hybrid DFT (HSE06) gives Mn substituting for Hf (Mn_Hf) in HfSiO4 in I4_1/amd, no. 141 (net spin 5 μB at charge +2 and 4 μB at charge +1) (remark: the spin is unsure; one vibration describes it poorly; such barriers missed their lab check, and real ones can be far lower) a classical barrier for hole capture at charge state +1 (configuration-coordinate diagram) of 0.29 eV.
r2SCAN+rVV10 + spin-orbit coupling predicts that free-standing 1T-ZrSe2 monolayer with Co at the Zr site (remark: depends on the cell's size; a carrier spreads over the cell; such values missed their lab check) has an acceptor ionization energy (0/−1) of 0.16 eV, a (0/−1) level's depth below the conduction band minimum of 0.53 eV and a (0/-1) transition level referenced to vacuum of -5.67 eV.
DFT (r2SCAN) gives a Zn atom (with a share of the trapped electrons; neighbours O at 2.02, 2.12 and 2.18 Å; nearest metal Ga at 2.40 Å; 1.76 Å from the defect) at an O vacancy holding one H (charge -1; as H on metal; the missing O was bonded to 2 Ga and 1 Zn; nearest metals Zn at 1.8 Å, Ga at 1.9 Å, Ga at 2.1 Å, Zn at 2.7 Å and Ga at 3.4 Å) in amorphous Ga-Zn mixed oxide with a molar Ga-to-Zn ratio of 1:2 (remark: a learned potential made the glass; metals trap two of the electrons, and in HSE06 such forms are almost never as stable as charge +1) a gain ΔN_s in sphere-integrated s-state occupation, referenced to the same atom in the defect-free system of 0.09.
DFT (PBEsol) gives Si diffusion along the Σ19 (116)[1-10] symmetric tilt grain boundary in bcc Mo (remark: the same calculation in r2SCAN missed its lab check; may depend on the cell's width) a migration energy of the substitutional silicon–molybdenum vacancy complex along [33-1] of 3.06 eV and a silicon interstitial or interstitialcy migration barrier in the [33-1] direction of 3.56 eV.
HSE06 on r2SCAN+rVV10 geometries predicts that wurtzite GaN with 8.33% Zn and 8.33% Zr on the cation sublattice ((0001) film at 0% biaxial strain, one quasi-random Ga40Zn4Zr4N48 cell, lowest unconstrained path found for polarization reversal in 48 formula units) has a calculated electronic band gap (at the transition state) of 2.76 eV.
DFT (r2SCAN) gives O substituting for As (O_As) in cubic AlAs (net spin 0 μB at charge +1 and 1 μB at charge 0) (remark: such energies were too low in their lab check) a vertical emission energy for radiative electron capture at charge state +1 of 0.29 eV, a vertical absorption energy for exciting an electron from the defect at charge 0 to the conduction band of 1.17 eV, an E_em for hole capture at q = 0 (vertical, if radiative) of 0.64 eV and an optical ionization energy (vertical) for hole detrapping from charge +1 of 1.52 eV.
RPBE//r2SCAN+rVV10 gives the ligand transfer F* + Al(CH3)3 → CH3* + AlF(CH3)2, which hands CH3 to a top Al atom (originally bonded to 5 F) on amorphous-phase AlF3 (1.39 nm² cell) (remark: r2SCAN+rVV10 missed its lab check on barriers; a higher saddle may lie on the way; a more strongly bound state lies off this path; one site of one small amorphous model) an effective activation energy E_a,eff (largest uphill climb from any state to a later one, desorption included) of 0.46 eV.
PBEsol on rescaled r2SCAN geometries gives a free-standing 3.1 nm thick (111) film of Cu in Fm-3m, no. 225 (15 atomic layers, with 9 O atoms/nm² adsorbed in an ordered layer on the top face, 300 K, current along [1-21]) (remark: not checked against measurements; functionals differ widely on its moments) a width-normalised Sharvin conductance G_Sh/W of 37.2 G₀/nm, a Sharvin conductance per unit cross section G_Sh/A of 0.933 ×10¹⁵ S/m², a ballistic conductance per unit area relative to bulk of 0.820, a fraction of bulk conductivity at the same constant scattering time of 0.635 and a G_bal/G_bal,clean along the same crystal direction of 0.852.
hybrid DFT (HSE06) gives a Si dangling bond (backed by three Si, a centre of the Pb family) with B in place of the Si near the interface of Si4O5N2 on Si(001) (0.9 Å into the Si from interface 1) (remark: one site in one model; this method missed its lab check) an A_iso(11B) of the atom with the highest spin population, q = -1 of 39.8 MHz.
DFT (r2SCAN) predicts that Ti on In's site at the P core of the 90° Shockley partial in InP in F-43m, no. 216 (Burgers vector 1/6⟨112⟩, line along ⟨110⟩, glide plane (111), core structure: glide set, with the double-period reconstruction, one defect per 16.7 Å of line) has a d_NN(Ti), bulk, q = 0 of 2.46 Å, a Lowdin charge of Ti, bulk defect in charge state 0 of 0.94 e, a Hirshfeld μ(Ti), bulk site, charge state 0 of 0.85 Bohr magnetons and a ΔV_rel (bulk, q = 0) of -6.0 Å^3.
r2SCAN+rVV10 predicts that the polar Pca2₁ phase of ZrO2 with 12.5 cat.% La and compensating vacancies on 3.12% of O sites (clamped to the polar phase's (001) plane at -2% biaxial strain, in its own lowest orientation, one quasi-random Zr28La4O62 cell) (remark: the best-oriented polar phase is strongly distorted) has a mean Bader charge on La atoms of 2.15 e, a mean Bader charge on Zr atoms of 2.68 e and a mean Bader charge on O atoms of -1.35 e.
HISS predicts that interstitial B in C in Fd-3m (net spin 0 μB at charge +1 and 1 μB at charge 0, in a metastable form at charge +1) (remark: such values missed their lab check) has a reorganisation energy λ for q = +1, starting at the q = 0 equilibrium geometry of 0.17 eV, a Huang–Rhys factor on the q = +1 potential energy surface, starting from the q = 0 structure of 2.0, an accepting-mode phonon energy ħΩ for charge state +1, along the +1/0 configuration coordinate of 85 meV, a reorganisation energy λ for q = 0, starting at the q = +1 equilibrium geometry of 0.13 eV, a Huang–Rhys factor on the q = 0 potential energy surface, starting from the q = +1 structure of 1.8 and an accepting-mode phonon energy ħΩ for charge state 0, along the +1/0 configuration coordinate of 74 meV.
LAK ΔSCF on r2SCAN geometries gives a Ga atom (neighbours O at 1.88, 1.92, 1.93, 1.94 and 1.97 Å; nearest metal Ga at 2.79 Å; 2.29 Å from the defect) at interstitial H (charge +1; as a hydroxyl; nearest metals Ga at 2.3 Å, Ga at 2.3 Å, Ga at 2.5 Å, Ga at 3.3 Å and Ga at 3.3 Å) in amorphous Ga-Zn mixed oxide with a molar Ga-to-Zn ratio of 5:1 (remark: not checked against measurements; a learned potential made the glass; without the cell's charged background, about 0.2 eV higher per unit of positive charge) a Ga 2p chemical shift in binding energy, referenced to the average of all Ga sites in the defect-free film of 0.33 eV.
hybrid DFT (HSE06) gives Si on Se's site in Ge4Se3S in P-1 (an ordered alloy, on the 2i site with 3 Ge neighbours at a mean 2.57 Å) (remark: a further charge may be stable; a charge may not be stable) a max. stable charge state q of 4 e.
rev-vdW-DF2 gives NiCp(NO) adsorbed on Al/Ni-terminated NiAl(110) precovered with 22.4 Ni per nm² (0.94 nm² cell) (remark: this method missed its lab check on clean surfaces; the surface itself rearranges; the layer rearranges into a higher form than its reference, and a lower one may exist; an adsorbed state may be short-lived; it binds differently on the clean surface) a ΔΔE_ads vs. clean surface (positive = weaker binding) of -1.41 eV.
DFT (r2SCAN) predicts that an In atom (with a share of the trapped electrons; neighbours O at 2.12, 2.17, 2.27 and 2.31 Å; nearest metal Zn at 2.85 Å; 1.68 Å from the defect) at an O vacancy (charge 0; the missing O was bonded to 1 In and 3 Zn; nearest metals In at 1.7 Å, Zn at 1.8 Å, Zn at 2.1 Å, Zn at 2.5 Å and In at 3.3 Å) in amorphous In-Zn mixed oxide with a molar In-to-Zn ratio of 1:3 (remark: not checked against measurements; a learned potential made the glass; it may ionize in a larger cell; with the core hole its sign may differ) has an initial-state contribution to the In 1s binding energy shift from the average over In atoms in the defect-free film of -0.14 eV and an initial-state In 1s core-level binding energy shift relative to the same atom in the defect-free structure of 0.39 eV.
ωB97M-V/C-PCM//B3LYP-D4 gives the aqueous cleavage of the Si-O bond of Si(C(CH3)3)(OH)2-OSiH3 (a cluster model of a low-k film or a silane's monolayer) by H3PO4 (3 further explicit waters, etchant at 1 mol/L, associative path) (remark: this method missed its lab check) a Gibbs free energy of the reactant complex relative to the separated reactants at 25 °C of 20.4 kJ/mol, a Gibbs free energy of the first transition state (Si-O bond formation and H transfer) relative to the separated reactants at 25 °C of 91.8 kJ/mol, a Gibbs free energy of the first intermediate (adduct) relative to the separated reactants at 25 °C of 65.0 kJ/mol, a G(INT2, adduct) − G(separated reactants) at 25 °C of 103.2 kJ/mol, a Gibbs energy of the third reaction intermediate (adduct) minus the summed Gibbs energies of the individual reactants at 25 °C of 81.5 kJ/mol and a Gibbs free energy of the fourth transition state (Si-O bond cleavage) relative to the separated reactants at 25 °C of 81.1 kJ/mol.
ωB97M-V/SMD//B3LYP-D4 predicts that H3PO4-facilitated water attack on cluster-modeled SiCN (SiF3-N(CH3)SiH3) with Si-N bond rupture in an aqueous medium (3 further explicit waters, etchant at 1 mol/L, associative path) (remark: this method missed its lab check) has a Gibbs energy of the third reaction intermediate (adduct) minus the summed Gibbs energies of the individual reactants at 25 °C of -43.9 kJ/mol, a TS4 free energy referenced to the infinitely separated reactants (Si–O bond rupture and H transfer, 25 °C) of 4.4 kJ/mol, a Gibbs free energy of the fourth intermediate (adduct) relative to the separated reactants at 25 °C of -17.6 kJ/mol and a G_rel of the product complex (25 °C, reference: infinitely separated reactants) of -35.7 kJ/mol.
LAK on r2SCAN geometries gives an O atom (bonded to 3 Ga; to 4 Ga without the defect; 2.92 Å from the defect) at an O vacancy (charge 0; the missing O was bonded to 3 Ga; nearest metals Ga at 1.4 Å, Ga at 1.7 Å, Ga at 2.1 Å, Ga at 3.1 Å and Ga at 3.6 Å) in amorphous In-Ga mixed oxide with a molar In-to-Ga ratio of 1:5 (remark: such values missed their lab check; a learned potential made the glass) a ¹⁷O quadrupole coupling C_Q (eQV_zz/h) of 5.08 MHz.
HSE06 on r2SCAN geometries predicts that a Ga atom (bonded to 4 O at 1.82 to 1.89 Å) (the higher in coupling of 2 such) in amorphous Ga-Zn mixed oxide with a molar Ga-to-Zn ratio of 1:1 (defect-free, quenched sample 6) (remark: such values missed their lab check; a learned potential made the glass) has a C_Q(⁷¹Ga) of 16.4 MHz.
TASK predicts that N_O defect near the interface between amorphous Al2O3 and the amorphous InGaZnO4 beneath it (2.6 Å into the amorphous Al2O3 from interface 2, at a site bonded to 2 Al) (remark: one site in one model; includes a wider rearrangement of the stack; not converged with the cell's size; an unsure charge correction; its depth differs with its charge; the same calculation in HSE06 missed its lab check) has an effective electron correlation energy, U_eff, of the defect in charge state +4 of 1.45 eV and an effective electron correlation energy, U_eff, of the defect in charge state +3 of -1.85 eV.
transition-state theory on r2SCAN+rVV10 predicts that the reaction Ga-O + NH3 → Ga-NH2 + H-O of one molecule with one Ga-O bond in amorphous phase of InGaZnO4 (at one 2 Å bond picked for a low transition state, with the attacked Ga bonded to 5 O, and the leaving O to 2 Ga and 2 In at angles of 93°, 100° and 121° to the bond) (remark: not checked against measurements; a learned potential made the glass; other bonds change too; the search is unsure in glasses with a metal; includes the molecule's move from another atom, where it may react more easily; rough, as the saddle's unstable mode wasn't resolved; the attacked bond doesn't fully break; no tunnelling or back reaction) has a log₁₀ k (k in s⁻¹, from the reactant complex, 400 °C) of 4.9 and a log₁₀ k (k in s⁻¹, from the reactant complex, 900 °C) of 8.3.
HSE06 on r2SCAN geometries predicts that an O atom (bonded to 1 Ga and 2 Zn; to 1 In, 1 Ga and 2 Zn without the defect; 3.24 Å from the defect) at interstitial H (charge -1; as a hydroxyl; nearest metals Ga at 2.4 Å, Zn at 2.6 Å, In at 3.0 Å, Ga at 3.1 Å and Ga at 3.5 Å) in amorphous In-Ga-Zn oxide (In:Ga:Zn = 1:2:1) (remark: such values missed their lab check; a learned potential made the glass; it may ionize in a larger cell; metals trap two of the electrons, and in HSE06 such forms are almost never as stable as charge +1) has a ¹⁷O quadrupole coupling C_Q (eQV_zz/h) of 5.89 MHz.
BEEF-vdW on rev-vdW-DF2 geometries predicts that an ordered monolayer of the phosphonic acid C6H7O3P (R-PO(OH)2 → RPO3* + H2, R = phenyl) on (111) face of bare iridium (4.49 molecules per nm², 2 per cell) (remark: not checked against measurements; a thicker slab probably binds a little more strongly) has a SAM formation energy per molecule vs the unfunctionalized surface and gas-phase precursor (negative if exothermic) of -0.60 eV.